DFT results

4H-SiC, substitutional Se impurity at the C site, polytype 4H, site C_h, q = +2, N_def = 1E20 cm^-3, carrier scattering excluded, direction-averaged / HSE06 (partly with r²SCAN force constants) + T-matrix and Boltzmann transport (remark: the same calculation in r2SCAN missed its lab check on dopants that give free carriers; the defect's scattering is probably a little low) / κ_ph at 300 K for a 20 nm phonon-boundary scattering length 24.9 W m-1 K-1 / κ_ph at 300 K for a 100 nm phonon-boundary scattering length 51.4 W m-1 K-1 / κ_ph at 300 K for a 1000 nm phonon-boundary scattering length 87.8 W m-1 K-1